Calculated properties

Compound; Symmetry; Case; Functional; Result
LaMnSbO₆; P312, #149; (101̄0) plane strained biaxially by -1%; hybrid DFT (HSE06); net moment 0.33 μB/atom
MgPbF₆; R3̄, #148; -; HLE17; theoretical band gap 2.84 eV
Fe₄Ni₅; I4/mmm, #139; -; v2-sregTM; "density of states within about 0.2 eV of the Fermi level 0.950 states/eV per atom; spin polarisation near the Fermi level -69.28 %; largest spin moment on one atom 2.779 μB"
V₂NbMoSi₄; Pmm2, #25; -; DFT (PBEsol); elastic Debye temperature 426.3 K